Calculated properties

1. Cu3IrGa8 (space group Pm-3m): DFT-LDA (remark: doubtful) density of states within about 0.4 eV of the Fermi energy 0.374 states/eV per atom
2. Mn3Pt4Ni4 (space group Immm), (001) biaxial strain, ε = -2.25%: GGA-PBEsol (remark: not the ground state) density of states within about 0.4 eV of the Fermi energy 1.335 states/eV per atom, largest local magnetic moment (spin contribution) 2.969 μB, ΔE vs. the undeformed cell 12.09 meV per atom, ⟨σ_∥⟩ (tension positive) -7.408 GPa
3. Rh3PO7 (space group R3m): r²SCAN (remark: doubtful: the average over energy may be far from the value at the Fermi level itself, and can even change the other way) density of states within about 0.4 eV of the Fermi energy 0.480 states/eV per atom
4. Ni2AgAuSe8 (space group C2/m): r²SCAN density of states within about 0.4 eV of the Fermi energy 0.450 states/eV per atom
5. Ca3W2O7 (space group I4/mmm): GGA-PBEsol density of states within about 0.4 eV of the Fermi energy 0.345 states/eV per atom
6. Nb15Co (space group Cmmm), -1.6% uniaxial strain along [010]: GGA-PBEsol density of states within about 0.4 eV of the Fermi energy 1.173 states/eV per atom, ΔE vs. the undeformed cell 1.382 meV per atom, uniaxial stress (+ tensile, − compressive) -1.461 GPa
7. La2Cu2O5 (space group Pbam), (001) biaxial strain, ε = +1.2%: HSE density of states within about 0.4 eV of the Fermi energy 0.178 states/eV per atom, ΔE vs. the undeformed cell 2.540 meV per atom, ⟨σ_∥⟩ (tension positive) 2.681 GPa
8. Hf4WSe5Te5 (space group P3m1): HSE (remark: doubtful: the average over energy may be far from the value at the Fermi level itself, and can even change the other way) density of states within about 0.4 eV of the Fermi energy 0.170 states/eV per atom